[r2SCAN meta-GGA] Y2ZnSi3 in Fddd: average formation energy E_f for a vacancy set = 0.63 eV
[HSE06 with spin-orbit coupling] In3AsP2 in Cc: theoretical bandgap energy = 1.01 eV
[r2SCAN+rVV10] ordered Hg0.8Zn0.2Te0.2S0.8 in I-4m2: elongation of the crystal's equilibrium form = 1, flatness of the Wulff construction = 1.35, relative area of the most exposed facet family in the Wulff construction = 36 %, Wulff-shape surface energy Σγ_hkl A_hkl/ΣA_hkl = 0.335 J/m², energy of formation of a 5 nm nanocrystal = -0.235 eV atom⁻¹, degree of sphericity of the equilibrium crystal habit = 0.89
[HSE06 hybrid DFT] Au3F8 in P2_1/c: theoretical bandgap energy = 2.70 eV
[GGA-PBEsol] Cr2B3 in Cmcm: net magnetization = 0.00 μ_B/atom
[r2SCAN meta-GGA] Zn2SiSe4 in I-4, (103) surface (remark: may be polar): γ_surf = 0.54 J/m²
[HSE06 hybrid DFT] Ag3AuIr4(SO4)8 in C2/m: net magnetization = 0.00 μ_B/atom
[RPBE] BiGa3Se2 (211) surface in I4/mmm (remark: perhaps lowered by a distortion): γ_surf = 0.08 J/m²
[r2SCAN+rVV10] Tl2Hg5Te8 (211) surface in I-4m2 (remark: perhaps lowered by a distortion): γ_surf = 0.31 J/m²
[r2SCAN meta-GGA] Hf2Al4C5 in R-3m: ρ = 6.73 g/cc, energy above the lowest-energy combination of other phases = 19 meV atom⁻¹, atomization energy per atom = 6.47 eV atom⁻¹, DOS(EF) = 0.16 per eV per atom
[r2SCAN meta-GGA] Hf2CoAl3 in P63/mmc, (10-11) surface: γ_surf = 2.04 J/m²
[r2SCAN meta-GGA] Mn4Ru3Ga2 (110) surface in P-1: work function Φ = 3.99 eV
[r2SCAN+rVV10] NaGe2N3 in Cmc2_1: compression modulus = 155 GPa
[r2SCAN meta-GGA] Zn3(BO3)2 in P-1: compression modulus = 84 GPa
[r2SCAN meta-GGA] AuCu3-type YTl3 (110) surface in Pm-3m: γ_surf = 0.67 J/m²
[r2SCAN meta-GGA] Hf2S in P6_3/mmc, interstitial helium atom (He_i) (remark: in a cell of 18 atoms): He–host binding energy for a single guest atom = -2.97 eV, lattice volume expansion due to a single helium interstitial = 6.8 Å³
[GGA-PBEsol] La8Ir24Al15Si in Cmm2: volume per atom = 17.2 Å³/atom
[r2SCAN meta-GGA] HfNb3 in Immm: heat of formation = 0.04 eV atom⁻¹
[PET-MAD, by heating in classical dynamics] B33 ZrPt, temperature: 1200: temperature of the first symmetry change of the time-averaged structure in molecular dynamics with a universal interatomic potential = 112 K
[HSE06 hybrid DFT] Bi3AlO6 in Cmc21: theoretical minimum direct band gap = 4.02 eV, theoretical band gap with SOC = 3.13 eV
[r2SCAN meta-GGA] ZrReP in Pnma: volume per atom = 15.7 Å³/atom
[r2SCAN meta-GGA] Er6CoTe2 (011) surface in Amm2: r2SCAN molecular adsorption energy of NH3 = -0.87 eV
[r2SCAN+rVV10] LiZr3In4 in P4/mmm: heat of formation = -0.43 eV atom⁻¹
[r2SCAN meta-GGA] AcIr2Al2 in P4/nmm: volume per atom = 19.7 Å³/atom